Calculated properties

CCSD(T)//ωB97X-D3(BJ) predicts that the ligand redistribution SiH<sub>2</sub>Cl<sub>2</sub>(g) + SiH<sub>3</sub>N(CH<sub>3</sub>)<sub>2</sub>(g) → SiHCl<sub>2</sub>N(CH<sub>3</sub>)<sub>2</sub>(g) + SiH<sub>4</sub>(g) (remark: not checked against measurements; part of the path wasn't followed, so the barrier may be higher) has an activation enthalpy at 298 K relative to the separated reactants on the singlet surface of 72.7 kJ mol⁻¹.

ωB97M-V//PBE0-D3(BJ) gives the gas-phase reaction Si2Cl6 + H2O → SiCl3(OH) + SiHCl3 (remark: not checked against measurements; the barrier from the reactants' complex may be much higher) an enthalpy of activation at 298 K (one step, relative to separated reactants) of 143.6 kJ mol⁻¹, a Gibbs free energy of activation at 298 K and 1 bar (one step, relative to separated reactants) of 184 kJ mol⁻¹, a Gibbs free energy of activation at 500 K and 1 bar (one step, relative to separated reactants) of 213 kJ mol⁻¹ and a Gibbs free energy of activation at 700 K and 1 bar (one step, relative to separated reactants) of 241 kJ mol⁻¹.

PW6B95-D3(BJ)//ωB97X-D3(BJ) gives the gas-phase oxidative addition Rh(MeCp) + NH3 → RhH(MeCp)(NH2) (remark: the same calculation in ωB97M-V missed its lab check on activation energies) a TS enthalpy relative to isolated reactants (triplet surface, T = 298 K) of 16.9 kJ mol⁻¹.

ωB97M(2)//PBE0-D3(BJ) predicts that the gas-phase reaction Si(OMe)4 + NH3 → Si(NH2)(OMe)3 + MeOH (remark: not checked against measurements; the barrier from the reactants' complex may be much higher) has an enthalpy of activation at 298 K (one step, relative to separated reactants) of 120.0 kJ mol⁻¹.

PBE0-D3(BJ) gives the gas-phase reaction BCl2(O2CH) → BHCl2 + CO2 (remark: not checked against measurements) a one-step activation enthalpy at 298 K of 153.8 kJ mol⁻¹ and an entropy of activation at 298 K and 1 bar (one step) of -18 J/(mol K).

PW6B95-D3(BJ)//ωB97X-D3(BJ) gives the gas-phase reaction Al(CH3CH(CH3)O)(CH3)2 + cyclo[CH2SiH2CH2SiH2] → Al(CH2SiH2CH2SiH2OCH(CH3)2)(CH3)2 (second reactant: a molecular model of a carbosilane ring of two Si; surface modeled: a low-k organosilicate) (remark: not checked against measurements; another of the model's groups binds in the highest saddle, which may lie too low) an activation enthalpy at 298 K relative to the separated reactants on the singlet surface of -13.5 kJ mol⁻¹.

PW6B95-D3(BJ)//ωB97X-D3(BJ) gives the gas-phase abstraction WH2Cp2 + CH3 → WHCp2 + CH4 (remark: the same calculation in ωB97M-V missed its lab check on activation energies; strong spin-orbit coupling is left out) an activation enthalpy at 298 K relative to the separated reactants on the doublet surface of 3.2 kJ mol⁻¹.

ωB97M-V//PBE0-D3(BJ) predicts that the gas-phase reaction SnCl3(NEt2) → SnHCl3 + EtN=CHMe (remark: not checked against measurements) has a one-step activation enthalpy at 298 K of 222.6 kJ mol⁻¹, a Gibbs free energy of activation at 298 K and 1 bar (one step) of 224 kJ mol⁻¹, a Gibbs free energy of activation at 500 K and 1 bar (one step) of 225 kJ mol⁻¹ and a Gibbs free energy of activation at 700 K and 1 bar (one step) of 225 kJ mol⁻¹.

ωB97M(2)//PBE0-D3(BJ) predicts that the gas-phase reaction MoOCl4 + H2 → Mo(O)HCl3 + HCl (remark: not checked against measurements) has an enthalpy of activation at 298 K (one step, relative to separated reactants) of 135.0 kJ mol⁻¹.

r2SCAN-D4//ωB97X-D3(BJ) gives the gas-phase ligand exchange CuI + SiH2Cl2 → CuCl + SiH2ClI (remark: not checked against measurements; the saddle lies below the separated products) an activation enthalpy at 298 K relative to the separated reactants on the singlet surface of -35.1 kJ mol⁻¹.

r2SCAN-D4//PBE0-D3(BJ) gives the gas-phase reaction SnCl3(NEt2) → SnCl3(NHEt) + C2H4 (remark: not checked against measurements) a one-step activation enthalpy at 298 K of 236.4 kJ mol⁻¹.

rev-vdW-DF2//PBE0-D3(BJ) gives the gas-phase reaction AlH2(CH3) → Al(CH3) + H2 (remark: the same calculation in ωB97M-V missed its lab check on main-group barriers) a ΔH‡(298 K), single step of 245.9 kJ mol⁻¹.

PBE0-D3(BJ) predicts that the gas-phase reaction HfCp(NMe2)3 → HfCpH(NMe2)2 + MeN=CH2 (remark: not checked against measurements) has a one-step activation enthalpy at 298 K of 196.6 kJ mol⁻¹ and an entropy of activation at 298 K and 1 bar (one step) of -24 J/(mol K).

r2SCAN-D4//PBE0-D3(BJ) gives the gas-phase reaction B(OtBu)3 → B(OH)(OtBu)2 + Me2C=CH2 (remark: not checked against measurements) a one-step activation enthalpy at 298 K of 216.2 kJ mol⁻¹.

PBE0-D3(BJ) gives the gas-phase reaction P(OMe)3 → PH(OMe)2 + HCHO (remark: not checked against measurements) a one-step activation enthalpy at 298 K of 256.1 kJ mol⁻¹ and an entropy of activation at 298 K and 1 bar (one step) of -17 J/(mol K).

ωB97M-V//ωB97X-D3(BJ) gives the gas-phase reaction Hf(MeCp)2(CH3)2 + HOSiH2OSiH2OH → Hf(OSiH2OSiH2OH)(MeCp)(CH3)2 + MeCpH (second reactant: a molecular model of a pair of neighbouring silanols; surface modeled: silica; MeCpH: 1-methylcyclopentadiene) (remark: not checked against measurements; a proton relay through the neighboring OH wasn't searched, and can be far lower; another of the model's groups binds in the highest saddle, which may lie too low; part of the path wasn't followed, so the barrier may be higher) an activation enthalpy at 298 K relative to the separated reactants on the singlet surface of 49.3 kJ mol⁻¹.

PBE0-D3(BJ) predicts that the gas-phase reaction SiH3(NEt2) → SiH(NEt2) + H2 (remark: the same calculation in ωB97M-V missed its lab check) has a one-step activation enthalpy at 298 K of 238.2 kJ mol⁻¹ and an entropy of activation at 298 K and 1 bar (one step) of -3 J/(mol K).

r2SCAN-D4//PBE0-D3(BJ) gives the gas-phase reaction SnBr4 + H2S → SnBr3(SH) + HBr (remark: not checked against measurements; the barrier from the reactants' complex may be much higher) an enthalpy of activation at 298 K (one step, relative to separated reactants) of 61.8 kJ mol⁻¹.

CCSD(T)//PBE0-D3(BJ) predicts that the gas-phase reaction AlMeCl2 + NH3 → AlCl2(NH2) + CH4 (remark: not checked against measurements; the barrier from the reactants' complex may be much higher) has an enthalpy of activation at 298 K (one step, relative to separated reactants) of 17.6 kJ mol⁻¹.

PW6B95-D3(BJ)//ωB97X-D3(BJ) gives the gas-phase oxidative addition RhCl(CO) + CH3OH → RhH(CH3O)Cl(CO) (remark: the same calculation in ωB97M-V missed its lab check on activation energies) a TS enthalpy relative to isolated reactants (triplet surface, T = 298 K) of 135.3 kJ mol⁻¹.

r2SCAN-D4//ωB97X-D3(BJ) gives the gas-phase reaction Al(CH3CH(CH3)O)(CH3)2 + cyclo[OSiH2OSiH2OSiH2] → Al(OSiH2OSiH2OSiH2CH3)(CH3CH(CH3)O)(CH3) (second reactant: a molecular model of a siloxane ring of three Si; surface modeled: silica) (remark: not checked against measurements) an activation enthalpy at 298 K relative to the separated reactants on the singlet surface of 20.0 kJ mol⁻¹.

ωB97M(2)//PBE0-D3(BJ) predicts that the gas-phase reaction W(NEtMe)5 → W(NHMe)(NEtMe)4 + C2H4 (remark: not checked against measurements) has a one-step activation enthalpy at 298 K of 236.1 kJ mol⁻¹.

PBE0-D3(BJ)//ωB97X-D3(BJ) gives the gas-phase oxygen atom transfer reaction MoO<sub>2</sub>Br<sub>2</sub> + CO → MoOBr<sub>2</sub> + CO<sub>2</sub> (remark: the same calculation in ωB97M-V missed its lab check on activation energies) an activation enthalpy at 298 K relative to the separated reactants on the singlet surface of 96.6 kJ mol⁻¹.

r2SCAN-D4//ωB97X-D3(BJ) gives the ligand redistribution SiHCl<sub>3</sub>(g) + BCl<sub>3</sub>(g) → SiCl<sub>4</sub>(g) + BHCl<sub>2</sub>(g) (remark: not checked against measurements) an activation enthalpy at 298 K relative to the separated reactants on the singlet surface of 107.0 kJ mol⁻¹.

PW6B95-D3(BJ)//ωB97X-D3(BJ) predicts that the gas-phase abstraction Ru(C6H6)(chd) + NH2 → Ru(cyclo[CH2CHCHCHCHCH])(C6H6) + NH3 (chd: 1,3-cyclohexadiene) (remark: the same calculation in ωB97M-V missed its lab check on activation energies) has an activation enthalpy at 298 K relative to the separated reactants on the doublet surface of 1.4 kJ mol⁻¹.

CCSD(T)//ωB97X-D3(BJ) predicts that the gas-phase formation of BClF<sub>2</sub> and HF from BF<sub>3</sub> and HCl by protonolysis (remark: the same calculation in ωB97M-V missed its lab check on activation energies) has an activation enthalpy at 298 K relative to the separated reactants on the singlet surface of 121.3 kJ mol⁻¹.

r2SCAN-D4//ωB97X-D3(BJ) gives the ligand redistribution B(CH<sub>3</sub>)<sub>3</sub>(g) + Si<sub>2</sub>H<sub>6</sub>(g) → BH(CH<sub>3</sub>)<sub>2</sub>(g) + CH<sub>3</sub>SiH<sub>2</sub>SiH<sub>3</sub>(g) (remark: not checked against measurements) an activation enthalpy at 298 K relative to the separated reactants on the singlet surface of 102.2 kJ mol⁻¹.

r2SCAN-D4//ωB97X-D3(BJ) gives the gas-phase addition RuOF4 + HCl → Ru(OH)ClF4 (remark: not checked against measurements; a structure keeps a stray imaginary mode; spin-contaminated) an activation enthalpy at 298 K relative to the separated reactants on the singlet surface of 95.2 kJ mol⁻¹.

PBE0-D3(BJ)//ωB97X-D3(BJ) gives the gas-phase formation of AlH(CH<sub>3</sub>)Cl and CH<sub>4</sub> from AlH(CH<sub>3</sub>)<sub>2</sub> and HCl by protonolysis (remark: the same calculation in ωB97M-V missed its lab check on activation energies) an activation enthalpy at 298 K relative to the separated reactants on the singlet surface of -15.4 kJ mol⁻¹.

ωB97M(2)//PBE0-D3(BJ) gives the gas-phase reaction InEt2(hmds) → InHEt(hmds) + C2H4 (hmds: bis(trimethylsilyl)amido) (remark: not checked against measurements) a one-step activation enthalpy at 298 K of 178.0 kJ mol⁻¹.

PBE0-D3(BJ) gives the gas-phase reaction As(nPr)3 → AsH(nPr)2 + propene (remark: not checked against measurements) a one-step activation enthalpy at 298 K of 258.4 kJ mol⁻¹ and an entropy of activation at 298 K and 1 bar (one step) of 9 J/(mol K).

PW6B95-D3(BJ)//ωB97X-D3(BJ) predicts that the protolysis reaction TiCl4(g) + (CH3)2NNH2(g) → Ti(CH3N(CH3)NH)Cl3(g) + HCl(g) (remark: the same calculation in ωB97M-V missed its lab check on activation energies) has an activation enthalpy at 298 K relative to the separated reactants on the singlet surface of 9.9 kJ mol⁻¹.